{"formula": "AlNbO4", "sg": "Cmmm", "case": "-1.5% uniaxial strain along [100]", "xc": "HSE06+BSE", "binding energy of the lowest direct exciton [eV]": 0.573}